First-principles data

r2SCAN gives DyCu2Si2 in I4/mmm a r2SCAN resistivity of a square wire of width 8 nm at room temperature of 26.1 μΩ·cm.

r2SCAN gives Lu5Y5Ni4Pt4Au2Sn2Bi4Sb4 in I-4 a bulk modulus B_0 of 96 GPa.

HSE06 predicts that MgAu2ThS4 in C2/c has a net magnetic moment μ of 0.00 μB/atom.

r2SCAN predicts that Hf4Ni4Ga2SbAs in I-4 has a net magnetic moment μ of 0.00 μB/atom.

r2SCAN+U predicts that Mg3VO4 in Pm-3m has a bulk modulus B_0 of 172 GPa.

HSE06 gives Li6TaSe4Br3 in R3 (temperature: 300) a lattice thermal conductivity along the c axis at room temperature (BTE, HSE06) of 2.31 W/(m K).

r2SCAN predicts that LaS in P63/mmc has an inverse absorption coefficient α⁻¹ at 30.4 nm from time-dependent density functional theory of 45.2 nm, an inverse absorption coefficient α⁻¹ at 58.4 nm from time-dependent density functional theory of 10.0 nm, a reflectivity at 30.4 nm (TDDFT) of 0.95 % and a reflectivity at 58.4 nm (TDDFT) of 5.9 %.

a learned potential, on a structure that the potential relaxed and DFT didn't predicts that LaMo3O6 in P-1 has a V_MLIP (MLIP-relaxed geometry, not DFT-relaxed) of 12.77 Å^3/atom, an energy of formation ΔE_f from a machine-learned interatomic potential at the geometry optimized with that potential rather than DFT of -2.377 eV per atom and a MLIP energy above competing phases (MLIP-relaxed structure, no DFT relaxation) of -25 meV/atom.

r2SCAN gives Mg4GeP4 in P-43m a net magnetic moment μ of 0.00 μB/atom.

r2SCAN gives CaTcRuGe2 in I-4m2 a maximum on-site magnetic moment of 0.90 Bohr magnetons, a volume magnetization μ_0M of 0.00 T, an absolute value of the spin polarization at E_F of 0.00 % and an energy of the lowest non-ferromagnetic order relative to the ferromagnetic state of -5 meV per magnetic atom.

r2SCAN gives Y3RuO in Pnma a volume of 20.2 Å^3/atom.

Boltzmann equation in r2SCAN+U predicts that CmVO4 in I41/a (remark: without scattering by spins) has a lattice thermal conductivity anisotropy κ_max/κ_min at 600 K (r2SCAN+U, BTE) of 1.24, a minimum over directions of the lattice thermal conductivity κ_l at 600 K from Boltzmann transport using r2SCAN with a Hubbard U correction of 2.67 W/(m K) and an average κ_lat (r2SCAN+U, 600 K) of 3.09 W/(m K).

Boltzmann equation in the hybrid HSE06 gives HgNb2O6 in Pbcn (temperature: 300) a direction-averaged lattice thermal conductivity κ_lat at room temperature from the HSE06 phonon BTE of 1.91 W/(m K), a smallest principal value of the HSE06 BTE lattice thermal conductivity tensor at room temperature of 1.49 W/(m K), a κ_L,max/κ_L,min at room temperature (HSE06, BTE) of 1.84, a mean phonon Γ/ω (HSE06, 300 K) of 3.2 % and a ratio of coherences' conductivity κ_C to total lattice thermal conductivity at room temperature (Boltzmann equation, HSE06) of 29.07 %.

a learned potential, on a structure that the potential relaxed and DFT didn't predicts that DyBiO4 in C2/c has a V_MLIP (MLIP-relaxed geometry, not DFT-relaxed) of 12.88 Å^3/atom, an energy of formation ΔE_f from a machine-learned interatomic potential at the geometry optimized with that potential rather than DFT of -2.175 eV per atom and a MLIP energy above competing phases (MLIP-relaxed structure, no DFT relaxation) of 49 meV/atom.

r2SCAN gives TiMoB4 in Immm a net magnetic moment μ of 0.00 μB/atom.

r2SCAN predicts that Mg3BeS4 in Pmn21 has a bulk modulus B_0 of 67 GPa.

r2SCAN predicts that MgCdZnAs2 in I41/acd has a modulus of rigidity (G) of 26 GPa and a Young modulus of 67 GPa.

r2SCAN, from the Fermi surface predicts that Ba4Hf3TaO12 in Im-3m has a mean plasma energy ħω_p of 2.55 eV.

r2SCAN with the coupling to phonons gives ZrNb8 in R-3 a Sommerfeld constant γ from r2SCAN of 104.36 mJ/(mol K²).

PBEsol predicts that Zr2TaNb6Pb in P4/mmm has an enthalpy of formation of -0.02 eV per atom.

r2SCAN+rVV10 gives CsRbGeCl6 in F-43m a modulus of rigidity (G) of 9 GPa and a Young modulus of 23 GPa.

r2SCAN+rVV10 gives GaAlGe2Si4Te2 in R3m an enthalpy of formation of -0.17 eV per atom.

HSE06 predicts that Zn2BiSb3 in P41 has a computed E_g of 1.23 eV.

r2SCAN predicts that Na2TaH6 in P-62m has a computed E_g of 0.00 eV.